DFT results

At the MGGAC level, Rb2GeClBr5 (I4mm) (+2.4% biaxial strain in the (001) plane) shows a CBM effective mass of 0.55 mₑ. According to mTASK, Cs₂TlCl₃ (#71) (remark: doubtful) has a CBM effective mass of 0.88 mₑ. According to AM05, aluminium arsenide has a CBM effective mass of 0.32 mₑ. Measurements on AlAs (F-43m) find an electron mass of 0.34 m_e (300 K, density-of-states, per valley). According to rVV10, SbPbF₇ (#2) (at 2 GPa) has a CBM effective mass of 1.22 mₑ. According to PBEsol, Os2Al3Ga (C2) has a CBM effective mass of 0.54 mₑ. At the PBEsol level, Rb2FeSe2 (Ibam) (remark: doubtful) shows a CBM effective mass of 1.33 mₑ. At the SOGGA level, BaPb4Te5 (Immm) (remark: doubtful) shows a CBM effective mass of 0.16 mₑ. According to r2SCAN+D3(BJ), Mg2Al2Te5 (P-3m1) has a CBM effective mass of 0.31 mₑ. According to r2SCAN, Sn₂Cd₃S₃Se₂ (#160) has a CBM effective mass of 0.64 mₑ. According to PBEsol, tungsten(VI) sulfide (#14) has a CBM effective mass of 0.39 mₑ. According to r2SCAN+rVV10, MgSn₂Cl₆ (#12) has a CBM effective mass of 0.62 mₑ. According to rVV10, C₄Br₂F₆Te (#15) (at 4.5 GPa) has a CBM effective mass of 2.92 mₑ. At the PBEsol level, sodium metaniobate (#99) (+3.6% shear deformation between [001] and [110]) shows a CBM effective mass of 0.48 mₑ. According to PBEsol, Rb₂SrSn₂Te₄ (#12) has a CBM effective mass of 0.22 mₑ. According to LDA, silicon(IV) sulfide (#122) (at 6 GPa) has a CBM effective mass of 0.39 mₑ. At the MS1 level, β-oxygen (O) (remark: doubtful) shows a CBM effective mass of 3.51 mₑ.